Simulation summary

At the HSE06 on r2SCAN geometries level, a Zn atom (with a share of the trapped electrons; neighbours O at 1.85, 1.88 and 1.95 Å; nearest metal In at 2.89 Å; 3.29 Å from the defect) at an O vacancy (charge 0; the missing O was bonded to 2 Ga and 1 Zn; nearest metals In at 2.1 Å, Zn at 2.1 Å, Ga at 2.2 Å, Ga at 2.9 Å and In at 3.2 Å) in InGaZnO₄ in the amorphous phase (remark: such values missed their lab check; a learned potential made the glass) shows a ⁶⁷Zn NMR quadrupolar coupling parameter C_Q of 51.1 MHz and an electric field gradient asymmetry parameter of 0.55.